Computed values

A surface Hf atom (bonded to 6 O, and to N of the adsorbate; 1.5 Å below the adsorbate-free surface's top heavy atom; one of 2 alike) beside intact adsorbed Al(NMe2)3 on monoclinic HfO2(-111) hydroxylated to 2.3 bridged and 2.3 terminal OH groups/nm² (coverage 0.76 per nm²) was studied in r²SCAN+rVV10, where its shortest bond length Hf-O equals 2.08 Å, its longest bond length Hf-O equals 2.20 Å and its bond length Hf-N (to the adsorbate) equals 2.37 Å.